Computed values

compound  system  method  remark  result
amorphous InGaZnO4 of low density (5.53 g/cm³)  In atom (with a share of the trapped electrons; neighbours O at 2.08, 2.12, 2.13 and 2.22 Å; nearest metal In at 2.88 Å; 3.37 Å from the defect) at interstitial H (charge -1; as a hydroxyl; nearest metals In at 2.5 Å, Ga at 2.5 Å, Ga at 2.6 Å, Zn at 2.6 Å and In at 3.1 Å)  r2SCAN  such values missed their lab check, which had only other elements; a learned potential made the glass; metals trap two of the electrons, and in HSE06 such forms are almost never as stable as charge +1; includes a lasting rearrangement of the glass  nuclear quadrupole interaction constant C_Q(¹¹⁵In) -157 MHz; asymmetry parameter of the nuclear quadrupole interaction 0.53
amorphous phase of In-Ga-Zn-O with 5:1:3 cation stoichiometry  In atom (bonded to 6 O; 3.90 Å from the defect) at interstitial H (charge -1; as H on metal; nearest metals Zn at 1.7 Å, In at 2.0 Å, In at 3.0 Å, Zn at 3.1 Å and In at 3.5 Å)  HSE06 on r2SCAN geometries  such values missed their lab check, which had only other elements; a learned potential made the glass; usually not the lowest form at this charge  nuclear quadrupole interaction constant C_Q(¹¹⁵In) -109 MHz
amorphous phase of In-Ga-Zn-O with 4:1:1 cation stoichiometry  In atom (bonded to 5 O; 2.79 Å from the defect) at interstitial H (charge -1; as H on metal; nearest metals Zn at 1.8 Å, In at 1.8 Å, In at 2.8 Å, Ga at 2.9 Å and In at 3.0 Å)  r2SCAN  such values missed their lab check, which had only other elements; a learned potential made the glass; usually not the lowest form at this charge; the sign means little, as η is near 1  nuclear quadrupole interaction constant C_Q(¹¹⁵In) -72 MHz; asymmetry parameter of the nuclear quadrupole interaction 0.95
amorphous phase of In-Ga-Zn-O with 5:1:6 cation stoichiometry  In atom (bonded to 4 O; 2.70 Å from the defect) at interstitial H (charge -1; as a hydroxyl; nearest metals Zn at 2.3 Å, Zn at 2.4 Å, In at 2.7 Å, In at 2.7 Å and In at 3.1 Å)  r2SCAN  such values missed their lab check, which had only other elements; a learned potential made the glass; metals trap two of the electrons, and in HSE06 such forms are almost never as stable as charge +1; includes a lasting rearrangement of the glass; the sign means little, as η is near 1  nuclear quadrupole interaction constant C_Q(¹¹⁵In) 282 MHz; asymmetry parameter of the nuclear quadrupole interaction 0.93
amorphous phase of In-Ga-Zn-O with 2:2:1 cation stoichiometry  In atom (bonded to 6 O; 2.59 Å from the defect) at interstitial H (charge -1; as a hydroxyl; nearest metals In at 2.6 Å, In at 2.6 Å, In at 2.7 Å, Ga at 2.8 Å and In at 2.8 Å)  r2SCAN  such values missed their lab check, which had only other elements; a learned potential made the glass; it may ionize in a larger cell; metals trap two of the electrons, and in HSE06 such forms are almost never as stable as charge +1  nuclear quadrupole interaction constant C_Q(¹¹⁵In) -104 MHz; asymmetry parameter of the nuclear quadrupole interaction 0.15
amorphous phase of In-Ga-Zn-O with 3:2:1 cation stoichiometry  In atom (bonded to 5 O at 2.06 to 2.44 Å), non-defective cell, melt-quench realization 2  LAK on r2SCAN geometries  such values missed their lab check, which had only other elements; a learned potential made the glass; the sign means little, as η is near 1  nuclear quadrupole interaction constant C_Q(¹¹⁵In) 204 MHz
amorphous phase of In-Ga-Zn-O with 4:2:3 cation stoichiometry  In atom (bonded to 6 O at 2.11 to 2.31 Å), non-defective cell, melt-quench realization 3  HSE06 on r2SCAN geometries  such values missed their lab check, which had only other elements; a learned potential made the glass  nuclear quadrupole interaction constant C_Q(¹¹⁵In) 164 MHz
amorphous In-Ga-Zn oxide (In:Ga:Zn = 1:1:2)  In atom (bonded to 6 O; 3.59 Å from the defect) at interstitial H (charge -1; as H on metal; nearest metals Zn at 1.8 Å, In at 1.9 Å, Zn at 2.9 Å, Ga at 3.0 Å and Zn at 3.2 Å)  HSE06 on r2SCAN geometries  such values missed their lab check, which had only other elements; a learned potential made the glass; usually not the lowest form at this charge  nuclear quadrupole interaction constant C_Q(¹¹⁵In) -127 MHz
amorphous phase of In-Ga-Zn-O with 3:1:2 cation stoichiometry  In atom (bonded to 6 O at 2.09 to 2.63 Å), non-defective cell, melt-quench realization 4  r2SCAN  such values missed their lab check, which had only other elements; a learned potential made the glass  nuclear quadrupole interaction constant C_Q(¹¹⁵In) 295 MHz; asymmetry parameter of the nuclear quadrupole interaction 0.79
amorphous In-Ga mixed oxide with a molar In-to-Ga ratio of 1:1  In atom (bonded to 5 O at 2.07 to 2.23 Å) (the lower in coupling of 2 such), non-defective cell, melt-quench realization 3  HSE06 on r2SCAN geometries  such values missed their lab check, which had only other elements; a learned potential made the glass  nuclear quadrupole interaction constant C_Q(¹¹⁵In) -265 MHz
amorphous In-Zn mixed oxide with a molar In-to-Zn ratio of 5:1  In atom (bonded to 5 O; 3.11 Å from the defect) at interstitial H (charge -1; as H on metal; nearest metals In at 1.8 Å, In at 2.6 Å, In at 2.7 Å, In at 3.0 Å and In at 3.1 Å)  LAK on r2SCAN geometries  such values missed their lab check, which had only other elements; a learned potential made the glass; usually not the lowest form at this charge  nuclear quadrupole interaction constant C_Q(¹¹⁵In) -267 MHz
amorphous In-Ga-Zn oxide (In:Ga:Zn = 1:3:2)  In atom (bonded to 6 O; 3.77 Å from the defect) at an O vacancy holding one H (charge +1; as H on metal; the missing O was bonded to 1 In and 3 Ga; nearest metals Ga at 1.6 Å, Ga at 2.3 Å, In at 2.4 Å, Ga at 2.5 Å and Ga at 3.1 Å)  HSE06 on r2SCAN geometries  such values missed their lab check, which had only other elements; a learned potential made the glass  nuclear quadrupole interaction constant C_Q(¹¹⁵In) 159 MHz
amorphous In2O3  In atom (bonded to 6 O at 2.10 to 2.34 Å), defect-free, quenched sample 3  r2SCAN  such values missed their lab check, which had only other elements; a learned potential made the glass  nuclear quadrupole interaction constant C_Q(¹¹⁵In) 152 MHz; asymmetry parameter of the nuclear quadrupole interaction 0.77
amorphous phase of In-Ga-Zn-O with 2:1:1 cation stoichiometry  In atom (with a share of the trapped electrons; neighbours O at 2.15, 2.19, 2.41, 2.41 and 2.47 Å; nearest metal In at 2.86 Å; 1.87 Å from the defect) at an O vacancy (charge 0; the missing O was bonded to 3 In and 1 Ga; nearest metals In at 1.5 Å, In at 1.9 Å, Ga at 2.4 Å, In at 2.8 Å and Zn at 3.2 Å)  LAK on r2SCAN geometries  such values missed their lab check, which had only other elements; a learned potential made the glass; includes a lasting rearrangement of the glass  nuclear quadrupole interaction constant C_Q(¹¹⁵In) -358 MHz; asymmetry parameter of the nuclear quadrupole interaction 0.41
amorphous phase of In-Ga-Zn-O with 1:2:1 cation stoichiometry  In atom (bonded to 5 O; 2.83 Å from the defect) at interstitial H (charge -1; as H on metal; nearest metals Ga at 1.5 Å, Ga at 2.7 Å, In at 2.8 Å, Ga at 3.0 Å and Ga at 3.0 Å)  HSE06 on r2SCAN geometries  such values missed their lab check, which had only other elements; a learned potential made the glass; usually not the lowest form at this charge; includes a lasting rearrangement of the glass  nuclear quadrupole interaction constant C_Q(¹¹⁵In) -246 MHz
amorphous phase of In-Ga-Zn-O with 2:1:2 cation stoichiometry  In atom (bonded to 5 O at 2.03 to 2.19 Å), non-defective cell, melt-quench realization 1  r2SCAN  such values missed their lab check, which had only other elements; a learned potential made the glass  nuclear quadrupole interaction constant C_Q(¹¹⁵In) 144 MHz; asymmetry parameter of the nuclear quadrupole interaction 0.85
amorphous phase of In-Ga-Zn-O with 3:1:1 cation stoichiometry  In atom (bonded to 5 O; 3.12 Å from the defect) at interstitial H (charge +1; as a hydroxyl; nearest metals In at 2.5 Å, In at 2.8 Å, In at 2.9 Å, In at 3.1 Å and In at 3.1 Å)  r2SCAN  such values missed their lab check, which had only other elements; a learned potential made the glass  nuclear quadrupole interaction constant C_Q(¹¹⁵In) 189 MHz; asymmetry parameter of the nuclear quadrupole interaction 0.84
amorphous In-Ga mixed oxide with a molar In-to-Ga ratio of 3:1  In atom (bonded to 6 O; to 5 O without the defect; 3.42 Å from the defect) at an O vacancy (charge 0; the missing O was bonded to 3 In and 1 Ga; nearest metals Ga at 1.5 Å, In at 1.8 Å, In at 2.4 Å, In at 3.3 Å and Ga at 3.3 Å)  HSE06 on r2SCAN geometries  such values missed their lab check, which had only other elements; a learned potential made the glass; the sign means little, as η is near 1  nuclear quadrupole interaction constant C_Q(¹¹⁵In) 207 MHz
amorphous phase of In-Ga-Zn-O with 10:1:1 cation stoichiometry  In atom (bonded to 5 O; 3.61 Å from the defect) at an O vacancy (charge 0; the missing O was bonded to 2 In and 1 Ga; nearest metals In at 1.7 Å, In at 1.8 Å, Ga at 2.2 Å, In at 3.6 Å and Zn at 3.8 Å)  r2SCAN  such values missed their lab check, which had only other elements; a learned potential made the glass; it may ionize in a larger cell  nuclear quadrupole interaction constant C_Q(¹¹⁵In) -129 MHz; asymmetry parameter of the nuclear quadrupole interaction 0.50
amorphous In-Zn mixed oxide with a molar In-to-Zn ratio of 2:1  In atom (bonded to 6 O; 2.86 Å from the defect) at interstitial H (charge -1; as a hydroxyl; nearest metals Zn at 2.3 Å, Zn at 2.5 Å, In at 2.7 Å, In at 2.9 Å and In at 2.9 Å)  r2SCAN  such values missed their lab check, which had only other elements; a learned potential made the glass; it may ionize in a larger cell; metals trap two of the electrons, and in HSE06 such forms are almost never as stable as charge +1; includes a lasting rearrangement of the glass  nuclear quadrupole interaction constant C_Q(¹¹⁵In) -177 MHz; asymmetry parameter of the nuclear quadrupole interaction 0.58
amorphous phase of In-Ga-Zn-O with 1:3:6 cation stoichiometry  In atom (bonded to 6 O; 3.62 Å from the defect) at an O vacancy (charge 0; the missing O was bonded to 4 Zn; nearest metals Zn at 1.6 Å, Zn at 1.7 Å, Zn at 1.8 Å, Zn at 1.9 Å and Zn at 2.7 Å)  r2SCAN  such values missed their lab check, which had only other elements; a learned potential made the glass  nuclear quadrupole interaction constant C_Q(¹¹⁵In) -118 MHz; asymmetry parameter of the nuclear quadrupole interaction 0.38
amorphous phase of In-Ga-Zn-O with 2:1:3 cation stoichiometry  In atom (bonded to 4 O; to 5 O without the defect; 2.53 Å from the defect) at an O vacancy holding two H (charge +2; as one H on metal and a hydroxyl; the missing O was bonded to 1 In and 3 Zn; nearest metals Zn at 1.7 Å, Zn at 2.2 Å, Zn at 2.2 Å, In at 2.5 Å and Zn at 3.0 Å)  HSE06 on r2SCAN geometries  such values missed their lab check, which had only other elements; a learned potential made the glass  nuclear quadrupole interaction constant C_Q(¹¹⁵In) 458 MHz
amorphous In-Zn mixed oxide with a molar In-to-Zn ratio of 1:1  In atom (bonded to 6 O; 3.66 Å from the defect) at an O vacancy (charge +2; the missing O was bonded to 4 In; nearest metals In at 2.3 Å, In at 2.3 Å, In at 2.3 Å, In at 2.5 Å and In at 3.3 Å)  r2SCAN  such values missed their lab check, which had only other elements; a learned potential made the glass; the structure isn't a minimum in HSE06; includes a lasting rearrangement of the glass  nuclear quadrupole interaction constant C_Q(¹¹⁵In) -144 MHz; asymmetry parameter of the nuclear quadrupole interaction 0.82